Formula; Space group; Theory; Result
orthorhombic titanium tantalum boride TiTaB2; Amm2, #38; r2SCAN; "interband imaginary permittivity ε″ at 3 eV 15; interband imaginary permittivity ε″ at 5 eV 11"
hexagonal intermetallic ZrCoSn; P-62m, #189; r2SCAN; "interband imaginary permittivity ε″ at 3 eV 19; interband imaginary permittivity ε″ at 5 eV 11"
orthorhombic barium lanthanum sulfide Ba3LaS4; Cmmm, #65; r²SCAN+rVV10; "interband imaginary permittivity ε″ at 0.5 eV 0.26; interband imaginary permittivity ε″ at 0.75 eV 1.3; interband imaginary permittivity ε″ at 1 eV 0.40; interband imaginary permittivity ε″ at 1.25 eV 0.30; interband imaginary permittivity ε″ at 1.5 eV 0.73; interband imaginary permittivity ε″ at 2 eV 0.38"
tetragonal intermetallic Ni9Zn2Sn; P4/mmm, #123; r2SCAN; "interband imaginary permittivity ε″ at 3 eV 8.6; interband imaginary permittivity ε″ at 5 eV 7.6"